The v_P⁰ defect (next to 2 Nb, 3 Ta and 1 W) in Ta4NbWP6 [Imm2] (36-atom supercell, referenced to the pure elements) was studied in DFT-HSE06 (remark: doubtful: it includes the strain energy of another functional's geometry), where its formation enthalpy equals 4.76 eV.
Within r²SCAN+SOC, LaYRuCu [F-43m] (remark: doubtful: it includes the strain energy of another functional's geometry) is found to have a formation energy per atom of -0.21 eV atom⁻¹.
Within r²SCAN+SOC, Ba2MgZn3Si4 [P-4m2] is found to have a D(E) averaged from about 0.4 eV below to about 0.4 eV above EF of 0.239 states/eV per atom.
Within DFT-HSE06, AgSeF5 [Cc] is found to have a calculated largest gap near EF of 4.975 eV and a calculated occupied-unoccupied gap of 4.975 eV.
The H_O defect in BaB2PbO6 [R-3] (substitution level 1/24) was studied in DFT-PBEsol, where its total magnetic moment per cell equals 1 μ_B and its largest on-site spin moment equals 0.154 μ_B.
BaNi2Si [R-3m] was studied in DFT-HSE06 (remark: doubtful: it includes the strain energy of another functional's geometry), where its formation energy per atom equals -0.43 eV atom⁻¹.
the (110) BaCuMnSe3 surface [Cmcm] (t_film = 11.4 Å) was studied in DFT-r2SCAN, where its D(E) averaged from about 0.2 eV below to about 0.2 eV above EF equals 0.347 states/eV per atom, its spin polarization near EF equals 93.98 % and its largest on-site spin moment equals 4.336 μ_B.
The Si_Ge defect in ordered InSn0.5Ge0.5Te2 [P2/m] (substitution level 1/4) was studied in DFT-r2SCAN, where its D(E) averaged from about 0.4 eV below to about 0.4 eV above EF equals 0.388 states/eV per atom.
A nanosheet of diphosphorus trisulfide [Pmn21] (2-layer slab) was studied in HSE06+D3, where its calculated lowest direct bandgap equals 3.561 eV.
Within MS2, the (110) surface of CsZnI3 [C2/m] (8.2 Å film) is found to have an ionization energy of 6.21 eV.
Within DFT-HSE06, the B_i⁰ defect in Pt8PdCu2 [P-1] (33-atom supercell, referenced to the pure elements) (remark: doubtful: it includes the strain energy of another functional's geometry) is found to have a formation enthalpy of -0.74 eV.
Within PET-OMat-S (machine-learned potential), the (10-10) ZrRhAs surface [P-62m] (t_film = 11.5 Å) is found to have a surface energy γ of 1.70 J m⁻².
Within DFT-r2SCAN, the Zn_In defect in SrAu2In [R-3m] (substitution level 1/8) is found to have a cell parameter a of 4.731 Å, a c-axis lattice parameter of 15.57 Å, an average distance from the dopant site to its 6 nearest neighbors of 2.712 Å and a ΔV/V (per-atom volumes) of -0.863 %.
Within DFT-PBEsol, the (001) surface of ZnWO4 [P21/c] (7.7 Å film) is found to have a surface energy γ of 0.95 J m⁻².
cadmium metastannate [P21/m] was studied in DFT-PBEsol, where its atomic volume equals 15.0 Å^3/atom.
Within vdW-DF3-opt2, the (001) MgBi2 surface [C2/m] (t_film = 8.6 Å) is found to have a vacuum work function of 4.34 eV.